Within PBEsol+D3, an InGaP2(11-20) slab [P3m1] (film 10.0 angstroms in thickness) is found to have an electron affinity (EA) of 3.9 eV.
A neutral B vacancy in RuB2 [Pmmn] (24-atom cell, Ru-rich) was studied in LDA (remark: doubtful: it includes the strain energy of another functional's geometry), where its defect formation energy equals 1.0 eV.
Within LDA, a sheet of 1T-HfSe2 [P-3m1] (3 layers) is found to have a cleavage energy of 0.2 J m⁻².
Within HSE06, a HgZnSeTe(11-20) slab [R3m] (film 4.3 angstroms in thickness) is found to have an IP of 5.8 eV.
Within SCAN, a Sc2GaAlN4(110) slab [P4/mmm] (film 8.7 angstroms in thickness) is found to have an electron affinity (EA) of 3.1 eV.
Tin at the indium position in indium antimonide-I (1 out of 16) was studied in PBE, where its lattice parameter a equals 6.656 Å, its doped-site bond distance d_avg, averaged over the 4 nearest neighbours equals 2.902 Å and its lattice volume change on a per-atom basis equals 0.736 %.
WMoSe4 [Cm] was studied in r²SCAN+D3(BJ), where its mean atomic volume equals 21 Å^3/atom.
The (11-20) surface of ZrTaC2 [R-3m] (8.0 Å film) was studied in PET-OMat-S (machine-learned potential), where its surface energy per unit area equals 3.0 J m⁻².
a Mg3SSe2(100) slab [I-4m2] (film 8.3 angstroms in thickness) was studied in HSE06@PBE, where its calculated smallest direct gap equals 3.821 eV.
Within PBE, a FeTaN2(11-20) slab [P-6m2] (film 7.4 angstroms in thickness) is found to have a surface energy per unit area of 1.7 J m⁻².
A sheet of HfPt3Se4Te4 [P3m1] (1 layer) was studied in HSE06 (remark: doubtful), where its electron affinity (EA) equals 4.8 eV.
Au substituting for Mg in MgInAlO4 [R3m] (1 in 4) was studied in PBEsol, where its calculated largest E_g near the Fermi energy equals 0.351 eV and its calculated HOMO-LUMO gap equals 0.134 eV.
The (010) surface of Fe3Co2 [Fmmm] (6.0 Å film) was studied in PBEsol, where its WF equals 5.0 eV.
Within r2SCAN, a TlTaS3(010) slab [Pnma] (film 3.5 angstroms in thickness) is found to have an average nearest-neighbor distance of 2.400 Å, a film thickness measured between the outermost atomic centers of 2.736 Å and a closest atom–atom distance of 2.221 Å.
A neutral aluminum vacancy defect (site 2 of 2) in Al2TaNbO8 [Pnc2] (supercell size: 48 atoms) was studied in r2SCAN, where its calculated largest E_g near the Fermi energy equals 2.618 eV.
Selenium at the nitrogen position (site 3 of 6) in GaAlN2 [P3m1] (1 out of 24) was studied in LDA (remark: doubtful: it includes the strain energy of another functional's geometry), where its substitutional energy equals 5.4 eV.